Simulation summary

Q: What does r²SCAN+rVV10, against HSE06's band edges give for interstitial H in BaAg2SiSe4 (Ama2)?
A: The H⁺ interstitial formation energy at the valence band edge is 0.65 eV.